First-principles data

InGaZnO4 (amorphous), O atom (bonded to 3 In and 1 Zn; 3.33 Å from the defect) at an O vacancy (charge 0; the missing O was bonded to 3 In and 1 Ga; nearest metals In at 1.8 Å, In at 2.0 Å, In at 2.2 Å, Ga at 2.4 Å and Ga at 3.3 Å) by HSE06 on r²SCAN geometries (remark: such values missed their lab check; a learned potential made the glass) -> quadrupole coupling C_Q of ¹⁷O -2.75 MHz